DFT results

crystal & symmetry & method & remark & result \\
\hline
Hf4N3(10-11) slab & R3m, no. 160 & r²SCAN & on the first side of (10−11) & dissociative adsorption barrier of gas-phase N2 (r2SCAN) 0.00 eV \\
Hf2CN(10-14) slab & R-3m, no. 166 & r²SCAN & on (10−14), next to C and Hf & dissociative adsorption barrier of gas-phase N2 (r2SCAN) 1.80 eV; E_ads(dissociated N2, adjacent fragments, r2SCAN) 0.07 eV \\
SnHf3N2(10-10) slab & P6_3/mmc, no. 194 & r²SCAN & on (10−10), next to Hf and Sn & dissociative adsorption barrier of gas-phase N2 (r2SCAN) 0.37 eV; r2SCAN N2* dissociation barrier 1.52 eV; transition-state energy ETS for dissociative adsorption of N2 (r²SCAN) 0.37 eV \\
AlFeMn(001) slab & P4/nmm, no. 129 & r²SCAN & on the Fe side of (001), next to Fe & dissociative adsorption barrier of gas-phase N2 (r2SCAN) 0.75 eV \\
Zr2Hf2O(100) slab & P4/mmm, no. 123 & r²SCAN & on the HfZr side of (100), with the saddle 3.29 eV below the gas & dissociative adsorption barrier of gas-phase N2 (r2SCAN) 0.00 eV \\
GaPdNb6(100) slab & Pm-3, no. 200 & r²SCAN & on the Nb side of (100), with the saddle 1.89 eV below the gas & dissociative adsorption barrier of gas-phase N2 (r2SCAN) 0.00 eV \\
Th2Zn17-type Fe17Y2(10-11) slab & - & r²SCAN & on (10−11), with the saddle 0.10 eV below the gas & dissociative adsorption barrier of gas-phase N2 (r2SCAN) 0.00 eV \\